Calculated properties

Within r2SCAN+rVV10, one CH4 molecule in non-crystalline GeSe2 (energetically preferred site in one glass model, centered 3.27 Å from the nearest atom of the unperturbed network, closest approach H–Se at 2.88 Å, guest at rest) (remark: a learned potential made the glass) is found to have a 13th highest harmonic normal-mode frequency of the gas species with the glass network fixed of 160 1/cm, a 14th highest harmonic normal-mode frequency of the gas species with the glass network fixed of 130 1/cm and a 15th highest harmonic normal-mode frequency of the gas species with the glass network fixed of 100 1/cm.

One HF molecule in SiOₓ (amorphous, x = 1.75, cell formula Si40O70) (at one cell's bottleneck, in a ring of 7 Si and 5 O atoms, centred 2 Å from the nearest atom of the undisturbed glass, closest contact H to O 1.42 Å, at the transition state) was studied in r2SCAN+rVV10 (remark: the glass is a bond-switching model), where its highest harmonic eigenfrequency of the guest with the glass immobilised equals 3010 1/cm, its guest harm. vib. freq. (2nd highest, glass fixed) equals 980 1/cm, its 3rd highest harmonic vibrational wavenumber of the guest in the rigid glass equals 790 1/cm, its 4th highest harmonic normal-mode frequency of the gas species with the glass network fixed equals 390 1/cm and its 5th highest harmonic normal-mode frequency of the gas species with the glass network fixed equals 200 1/cm.